Computed values

| Formula | Case | Method | Result |
|---|---|---|---|
| water-solvated [Ru(C2H4NO2)(OH)3(H2O)] complex | octahedral, triplet, ligand bound by 1 amine N and 1 carboxyl O; ligand, in any protonation state: glycinate | ωB97M-V/SMD//B3LYP-D4 with no outer waters | IAO charge on Ru 1.62 e; net IAO partial charge on the bound glycinate -0.34 e; average OH ligand charge (IAO) -0.49 e; net charge on the water ligand from IAO population analysis 0.19 e; IAO partial charge of the most positively charged hydrogen atom 0.444 e; integrated spin density on Ru 1.61 |
| aqueous [Ru(C2H7NO)2(H2O)2]²⁺ ion | octahedral, singlet, ligand bound by 2 alcohol OH and 2 amine N, protonated at coordinated alcohol O ×2; ligand, in any protonation state: ethanolamine | ωB97M-V/SMD//B3LYP-D4 with no outer waters | IAO charge on Ru 0.80 e; mean intrinsic atomic orbital charge per ethanolamine ligand 0.44 e; average H2O ligand charge (IAO) 0.16 e; IAO partial charge of the most positively charged hydrogen atom 0.435 e |